r²SCAN+rVV10 predicts that the reaction Si-O + NH3 → Si-NH2 + H-O of one molecule with one Si-O bond in low-k organosilicate glass (SiCOH) with a 1:1 CH3:Si ratio (Si22C22O33H66 supercell) (attack on Si bonded to 3 O and 1 C, cleaving one typical 1.63 Å bond to O that bridges 2 Si at 133°) (remark: the glass is a bond-switching model) has a calculated zone-center band gap of the bare supercell before adding the molecule of 5.89 eV, a calculated Γ-point electronic gap of the cell in the initial state (molecule in place, not yet reacted) of 5.17 eV, a calculated gamma-point energy gap of the simulation cell at the TS geometry of 5.11 eV and a calculated Γ-point electronic gap of the cell in the reaction's final state of 5.26 eV.

r²SCAN + transition-state theory with a kT/h prefactor gives an O vacancy near the interface of orthorhombic Hf0.5Zr0.5O2(100) on amorphous SiO2 (0.3 Å into the orthorhombic Hf0.5Zr0.5O2 from interface 1, total charge 0, reaction: the O vacancy + H2 → 2 H on its cations) (remark: one path at one site in one model; the bonds that change differ from those named; not checked against measurements) a log10 of the backward rate constant in s⁻¹, including ZPE correction, at 125 °C of -7.6 and a log10 of the backward rate constant in s⁻¹, including ZPE correction, at 400 °C of 1.0.

rev-vdW-DF2 predicts that CH3C(C)N(ads) on Mo(321) has a q_Bader(ads) of -1.61 e, a ΔΦ upon adsorption (1 adsorbate per 1.11 nm²) of -0.05 eV and a highest adsorbate normal-mode frequency (harmonic approximation) of 3034 cm⁻¹.

r2SCAN meta-GGA predicts that an O atom (bonded to 1 In and 3 Zn; 3.61 Å from the defect) at interstitial H (charge -1; as a hydroxyl; nearest metals Zn at 2.6 Å, In at 2.7 Å, In at 2.8 Å, Zn at 2.9 Å and Zn at 2.9 Å) in non-crystalline In-Zn oxide of metal composition In:Zn = 1:3 (remark: not checked against measurements; a learned potential made the glass; it may ionize in a larger cell; metals trap two of the electrons, and in HSE06 such forms are almost never as stable as charge +1; without the cell's charged background, about 0.2 eV higher per unit of positive charge; with the core hole its sign may differ) has a ΔEB(O 1s, initial state) with respect to the pristine-film O average of -0.63 eV and an initial-state ΔBE(O 1s) vs. the same atom without the defect of -0.10 eV.

rev-vdW-DF2//r²SCAN+rVV10 gives the reaction 1/2 F2(g) → F(surface) on F-covered InP(110) at a coverage of 10.9 F atoms/nm², starting from the clean surface (lateral cell area of 1.47 nm²) (remark: r2SCAN+rVV10 missed its lab check on metals; a rebuilt layer, which a real surface needn't reach) a ΔEr averaged over coverage from 0 to this value of -3.29 eV and a ΔEr averaged over the coverage interval starting at 8.2 nm⁻² and ending at this coverage of -3.21 eV.

transition-state theory on HSE06-D3(BJ)//r²SCAN+rVV10 gives the reaction [C6H13S]* + HfCl4 → Cl* + [C6H13S]HfCl3 at a full inhibitor layer of hexanethiol (bound by HexSH + OH* → C6H13S* + H2O; 4.2 per nm²) on amorphous HfO2 with 6.7 OH per nm² (1.19 nm² cell, gas at 10 Pa) (remark: not checked against measurements; from a constrained structure, not a true saddle; in the adsorbed product the ligand only bridges to the surface; one patch of a glass that a learned potential made; other bonds change too; the separated products may be too high; the top may be a constrained point on the way into the layer; with estimated vibrations) a common logarithm of the net per-site reaction rate in s⁻¹ at 150 °C, competition from other reactions ignored of -1.7, a common logarithm of the net per-site reaction rate in s⁻¹ at 250 °C, competition from other reactions ignored of -1.5 and a common logarithm of the net per-site reaction rate in s⁻¹ at 350 °C, competition from other reactions ignored of -1.5.

r2SCAN meta-GGA predicts that an Mg atom inserted into amorphous W2C (inserted into the largest voids, then relaxed, average over sites) (remark: a learned potential made the glass) has a Mg Bader charge at the local minimum of 1.64 e, a volume of the Bader basin of Mg at its resting site of 4.7 Å3, a Mg magmom, relaxed site of 0.0 Bohr magnetons and a relaxed NN distance around Mg of 2.13 Å.

r2SCAN meta-GGA predicts that Ag on Si's site in 4H-SiC (P63mc) (on the hexagonal site of Si, net spin 3 μB at charge 0 and 2 μB at charge -1) (remark: the spin is unsure) has a mass-weighted displacement ΔQ between charge states 0 and -1 of 0.69 amu^½ Å and a maximum ionic displacement between the 0 and -1 charge states of 0.04 Å.

HSE06 hybrid DFT predicts that (Cr_MoV_S) pair in suspended monolayer 2H-MoS2 (remark: such values missed their lab check) has a transition level ε(-/2-) measured from the VBM of 2.59 eV, a transition level ε(-/2-) measured down from the CBM of -0.37 eV and a Fermi-level position of the -1/-2 charge-state transition, with the vacuum level as zero of -3.78 eV.

r²SCAN+rVV10 predicts that a reconstructed, initially clean β-Si3N4(0001) slab with 3 F substituted for each of 2.0 N atoms per nm² (lateral cell area of 1.50 nm²) (remark: a rebuilt layer, which a real surface needn't reach; from a provisional projection) has an average Si-N back-bond ICOHP before surface modification (bonds that stay intact, surface Si that receives 1 added F) of -7.50 eV and a mean ICOHP per intact Si–N back bond in the modified surface, surface Si carrying 1 added F of -8.12 eV.

r²SCAN ΔSCF on r²SCAN+rVV10 geometries gives a Si atom (in C4H12NSi; bonded to 2 H and N, and to O of the surface) of the adsorbed product of the step O-H* + SiH2(NEt2)2 → O-SiH2(NEt2)* + HNEt2 on hydroxylated m-ZrO2(-111) at a bridging OH coverage of 4.5 nm⁻² (0.75 nm⁻² coverage) (remark: its lab check passed, but had no case like this; the product may have lower forms) a Si 2p3/2 BE (vs. E_vac of the adsorbate-free surface, one-point calibration to experiment) of 106.11 eV.

r²SCAN+rVV10 predicts that one Cu adatom on freestanding perfect 1H-WSe2 monolayer with the in-plane lattice expanded by 2% biaxially (TS for passing through the sheet) has an energy penalty for distorting the sheet of 2.60 eV.

DFT (PBEsol) predicts that rock salt AlN with Cr on 8.33% of the cation sites (stress-free, one quasi-random Al44Cr4N48 cell) (remark: not checked against measurements; an electronic state is unsure) has an a lattice parameter of 4.054 Å.

rev-vdW-DF2 predicts that Br-covered NbSi2(10-12) surface with Si termination (atomic Br adlayer) (simulation cell of 1.53 nm² in the surface plane) has a work function at an adsorbate density of 5.2 nm⁻² of 4.96 eV and an adsorbate Bader charge, averaged over the adlayer, at 5.2 adsorbates/nm² of -0.58 e.

r²SCAN+rVV10 gives antipolar orthorhombic HfO2 (space group Pbca) in which lanthanum and gadolinium substitute for 6.25% and 6.25% of the cations, respectively, and 3.12% of the oxygen sites are left empty to compensate (zero pressure, one Hf28La2Gd2O62 SQS) an ECN of La of 6.4, a mean La bond length of 2.393 Å, an ECN of Hf of 6.6, a mean Hf bond length of 2.129 Å, an ECN of Gd of 6.6 and a mean Gd bond length of 2.313 Å.

r²SCAN+rVV10 predicts that a Br atom (bonded to 3 Cu of the surface; one of 2 alike) of reacted SnBr4 (split into Br2Sn (on Cu) and 2 × Br (on Cu)) on clean (111) surface of copper (1.14 nm⁻² coverage) (remark: other products may be lower) has a shortest Br–Cu bond length to the surface of 2.49 Å, a max. Br-Cu bond length (adsorbate-substrate) of 2.55 Å and a perpendicular height above the outermost heavy atom of the adsorbate-free substrate of 2.1 Å.

HSE06 hybrid DFT predicts that Ti-substituted Pca2₁ Hf0.5Zr0.5O2, 12.5% of cation sites (no applied stress, random alloy modelled by one Hf14Zr14Ti4O64 SQS, single-domain, axis convention: 1 the longest axis, 3 parallel to P on the fluorite-referenced branch) (remark: not checked against measurements; functionals disagree widely) has a substrate-clamped piezoelectric response d33,f along c of -9.17 pm/V.

B2GP-PLYP-D3(BJ)//ωB97X-D3(BJ) gives the gas-phase dissociative electron attachment e⁻ + SbCl2(NHMe) → SbCl2 + NHMe⁻ (remark: not checked against measurements) a thermodynamic threshold energy at 0 K of 2.29 eV.

rev-vdW-DF2//r²SCAN+rVV10 gives the reaction [C2H3O2]* + HfCl4 → Cl* + [C2H3O2]HfCl3 at a full inhibitor layer of acetic acid (bound by AcOH + OH* → C2H3O2* + H2O; 0.7 per nm²) on amorphous SiO2 with a methylated surface, used as a model of SiOCH, having 2.8 Si-CH3 and 1.4 OH per square nanometer (lateral cell area: 1.45 nm²) (remark: not checked against measurements; one patch of a glass that a learned potential made; the slab may have a lower form) a ΔE‡ relative to the separated reactants of 0.32 eV, an activation energy from the adsorbed state of 1.19 eV, a ΔE_rxn (separated reactants → adsorbed products) of -0.29 eV and a reaction energy including product desorption, relative to the separated reactants of 0.02 eV.

HSE06 ΔSCF on r²SCAN geometries predicts that an In atom (neighbours O at 2.03, 2.08, 2.18 and 2.23 Å; H at 1.94 Å; nearest metal In at 3.06 Å; 1.94 Å from the defect) at an O vacancy holding one H (charge +1; as H on metal; the missing O was bonded to 4 In; nearest metals In at 2.2 Å, In at 2.3 Å, In at 2.5 Å, In at 2.5 Å and Ga at 3.5 Å) in low-density a-InGaZnO4 (ρ = 5.53 g/cm³) (remark: not checked against measurements; a learned potential made the glass; without the cell's charged background, about 0.2 eV higher per unit of positive charge) has a ΔBE(In 3d) relative to the In mean in the defect-free film of 0.50 eV.

ωB97X-D3(BJ) predicts that gaseous BMe2F⁺ (doublet, cation of: fluorodimethylborane) has a centre-to-ligand B–C distance of 1.634 Å, a distance between B and F of 1.272 Å, an angle between two B–C bonds of 109 deg and a C–B–F angle of 126 deg.

B3LYP-D4/C-PCM gives the fourth transition state in the aqueous cleavage of the Si-O bond of Si(OSiH3)2F-OSiH3 (a cluster model of SiO2) by water (helped by NH4⁺) (3 further explicit waters, etchant at 1 mol/L, associative path; at this point: Si-O breaks) a silicon–oxygen separation along the bond to the leaving group of 2.240 Å and an imaginary frequency magnitude of 106 cm⁻¹.

rev-vdW-DF2 predicts that NiCp2 adsorbed on Ni/Si-terminated NiSi(111) precovered with 2.6 Si per nm² (simulation cell of 1.54 nm² in the surface plane) (remark: this method missed its lab check on clean surfaces) has an adsorbate binding energy (negative = attractive) of -1.63 eV and a ΔE_ads relative to the clean surface (positive = weaker adsorption) of 0.28 eV.

rev-vdW-DF2 predicts that solid Cu4(C3F5O2)4 (C3F5O2 has SMILES O=C([O-])C(F)(F)C(F)(F)F) (molecular crystal, space group P-1, 2 formula units per primitive cell, an ordered model of a disordered crystal) (remark: this method missed its lab check on differences between like compounds; melting and decomposition are ignored; this method overstates metal-organics' vapor pressures, on average over tenfold; the crystal's bond lengths may be wrong, to judge by measurements; a very soft mode may overstate the entropy and pressure; this functional's sublimation energies depend on the pseudopotentials) has a decadic logarithm of the saturation pressure p_sat in Pa at 25 °C of -4.9, a decadic logarithm of the saturation pressure p_sat in Pa at 100 °C of 0.2, a decadic logarithm of the saturation pressure p_sat in Pa at 150 °C of 2.6, a decadic logarithm of the saturation pressure p_sat in Pa at 200 °C of 4.5 and a sublimation point at 1 Torr of 412 K.